crystal; case; method; remark; ⁷¹Ga NMR quadrupolar coupling parameter C_Q [MHz]
a-InGaZnO4 (low density, 5.24 g/cc); Ga atom (bonded to 5 O at 1.88 to 2.09 Å), melt-quench model no. 1, without defects; HSE06 on r2SCAN geometries; "such values missed their lab check; a learned potential made the glass; the sign means little, as η is near 1"; 27.2